Computed values

GaNbO4 (C2/m), O vacancy, site 4i at 0.14 0 0.02 / r2SCAN with HSE06 band edges / spectral width of the emission at T = 300 K (h⁺ capture, initial q = 0) 0.75 eV
SnHgCuAgTe4(001) surface (I-4), outermost layer 2 Te, subsurface AgCu and, on the other side, outermost layer HgSn, subsurface 2 Te / r2SCAN+rVV10 / mean surface energy γ 0.58 J/m² / directionally averaged mean tensile surface stress f 0.7 N/m
Ba4TiP4 (P-43n), (100) surface, ending in 4 Ba (out of Ba4P2) over 2 Ba, 2 P, 4 P and 3 Ti, from the bulk band edges / HSE06 / IP 2.71 eV
double perovskite MoMnBa2O6(100) surface, outermost layer a half layer of Ba, subsurface O, from the bulk band edges / r2SCAN+U / conduction band minimum below the vacuum level 1.28 eV
CaFe2O4-type Sc2SrO4, vacancy on the O sublattice, site 4c at 0.07 0.25 0.57 / r2SCAN with HSE06 band edges (remark: further charges may be stable) / zero-phonon line for hole capture in charge state +1 3.06 eV / lattice relaxation energy for hole capture by the +1 charge state 0.98 eV / mean phonon energy ħω for hole capture at q = +1 56 meV / Huang–Rhys factor S (lower bound, hole capture, q = +1) 17.3 / classical barrier height Eb for nonradiative h⁺ capture at q = +1 1.12 eV / PL band maximum ħω_max for radiative capture of a VBM hole in charge state +1 2.09 eV
InP, P on the In site / r2SCAN+rVV10 with HSE06 band edges / zero-phonon line for hole capture in charge state +1 0.78 eV / lattice relaxation energy for hole capture by the +1 charge state 0.28 eV / mean phonon energy ħω for hole capture at q = +1 30 meV / Huang–Rhys factor S (lower bound, hole capture, q = +1) 9.2 / classical barrier height Eb for nonradiative h⁺ capture at q = +1 0.23 eV / PL band maximum ħω_max for radiative capture of a VBM hole in charge state +1 0.50 eV
Ba3P2Se8 (P21/c), self-trapped hole (STH) / r2SCAN+rVV10 (remark: no self-trapped carrier was found) / energy gain of the trapped state over the delocalized state 0.00 eV
CuZn2AlSe4 (I-42m), interstitial H, in the growth that favours it most / r2SCAN with HSE06 band edges / ΔEf(q = +1) with the Fermi energy at the VBM 0.87 eV / ΔEf(q = 0) with the Fermi energy at the VBM 2.27 eV / ΔEf(q = -1) with the Fermi energy at the VBM 3.41 eV
CuAu-ordered InGaP2 (P-4m2), Cr on Ga's site / HSE06 / zero-phonon line (ZPL) for electron capture at q = 0 1.04 eV / E_rel (e⁻ capture at q = 0) 0.22 eV / average vibrational quantum for electron capture by a centre of charge 0 33 meV / lower bound on the Huang–Rhys factor S for electron capture in charge state 0 6.5 / classical CC-diagram barrier to nonradiative electron trapping by a defect of charge 0 0.79 eV / PL peak position for radiative electron capture by the 0 charge state 0.83 eV
Ti5C4O (R-3m), (0001) surface, ending in half a plane of O over Ti / r²SCAN / directionally averaged tensile surface stress -0.1 N/m
NiTaB2(001) surface (Pnma), outermost layer B, subsurface Ta / r²SCAN / surface energy σ 2.95 J/m²
β-Ga2O3 (C2/m), complex of Ga-site In and Ga-site Be / r²SCAN / relative energy of the most stable configuration found at 4.47 Å separation (q = -1, closest pair set to zero) 0.09 eV